Simulation summary

formula  symmetry  theory  remark  calculated G0W0 band gap without excitonic effects [eV]
orthorhombic CaTiO$_3$  Pnma  G0W0 from r²SCAN, before the exciton  -  4.24
Rb$_2$SeO$_3$  P$\bar{3}$m1  G0W0 from r²SCAN, before the exciton  -  7.34
H2SiO2  R-3m  G0W0 from r²SCAN, before the exciton  -  11.01
KSiBO$_4$  P6$_3$  G0W0 from r²SCAN, before the exciton  -  8.70
Ba$_3$Hf$_2$SnO$_9$  P$\bar{3}$m1  G0W0 from r²SCAN, before the exciton  -  6.55
Cs3Er2Sb3  Cmcm  G0W0 from r²SCAN, before the exciton  4f levels left out  1.51
LiAlSeBr2  C222  G0W0 from r²SCAN, before the exciton  -  6.06
BaSi5PN9  Cm  G0W0 from r²SCAN, before the exciton  -  6.02
LiZn$_2$InSe$_4$  I$\bar{4}$  G0W0 from r²SCAN, before the exciton  -  2.68
K$_3$Ho(PO$_4$)$_2$  P2$_1$/m  G0W0 from r²SCAN, before the exciton  4f levels left out  8.56
2H-ZnS  -  G0W0 from r²SCAN, before the exciton  -  3.76
LiAlS$_2$  Pmc2$_1$  G0W0 from r²SCAN, before the exciton  -  5.44
Rb2SbBrCl4  P1  G0W0 from r²SCAN, before the exciton  -  5.54
Ga$_5$Al(BO$_3$)$_6$  P$\bar{1}$  G0W0 from r²SCAN, before the exciton  -  7.58
RbCaAs  P4/nmm  G0W0 from r²SCAN, before the exciton  -  2.50
LiZn$_2$AlS$_4$  Pmn2$_1$  G0W0 from r²SCAN, before the exciton  -  4.76
Ba$_3$Se$_2$Cl$_2$  R$\bar{3}$m  G0W0 from r²SCAN, before the exciton  -  4.60
MgSnF$_6$  R$\bar{3}$  G0W0 from r²SCAN, before the exciton  -  10.55
Lu$_2$Hf$_4$O$_{11}$  Cm  G0W0 from r²SCAN, before the exciton  -  6.58
ordered In$_{0.5}$Al$_{0.5}$Cl$_2$  Pnma  G0W0 from r²SCAN, before the exciton  -  6.51
B3 MgSe  -  G0W0 from r²SCAN, before the exciton  -  4.63
KLi$_2$P  Fm$\bar{3}$m  G0W0 from r²SCAN, before the exciton  -  3.47
LiB3O5  Pna21  G0W0 from r²SCAN, before the exciton  -  11.40
Ba2ZnB6O12  R-3, no. 148  G0W0 from r²SCAN, before the exciton  -  7.91
Cs$_2$HBr  R$\bar{3}$m  G0W0 from r²SCAN, before the exciton  -  5.51
Ca$_2$P$_2$S$_6$  P2$_1$/c  G0W0 from r²SCAN, before the exciton  -  4.93
LiOH  P4/nmm  G0W0 from r²SCAN, before the exciton  -  8.30
CsCaAs  P4/nmm  G0W0 from r²SCAN, before the exciton  -  2.60
NaLiS  P4/nmm  G0W0 from r²SCAN, before the exciton  -  5.42
ussingite (Na$_2$AlSi$_3$O$_8$(OH))  -  G0W0 from r²SCAN, before the exciton  -  8.39
CaBeF$_4$  I4$_1$/a  G0W0 from r²SCAN, before the exciton  -  13.07
LaTh$_2$SiN$_5$  I4/mcm  G0W0 from r²SCAN, before the exciton  -  2.69